- Ni3Sn-type LaAl3 in No. 194: r²SCAN (remark: metallic, and in good metals electrons carry most of the heat) electronic thermal conductivity from the Wiedemann–Franz law at 300 K 29.00 W m⁻¹ K⁻¹, average sound velocity vm 3.47 km/s, highest acoustic velocity v_max over all propagation directions 6.22 km/s, minimum sound velocity over all directions 2.42 km/s, Zac (polycrystalline) 22.2 MRayl, amorphous limit of the lattice thermal conductivity at 300 K from the Cahill model 0.76 W m⁻¹ K⁻¹